1. low-density a-InGaZnO<sub>4</sub> (ρ = 5.53 g/cm³), Ga atom (bonded to 4 O at 1.81 to 1.87 Å), melt-quench model no. 3, without defects: r2SCAN meta-GGA (remark: such values missed their lab check; a learned potential made the glass) quadrupole coupling C_Q of ⁷¹Ga 17.4 MHz, field-gradient asymmetry η 0.69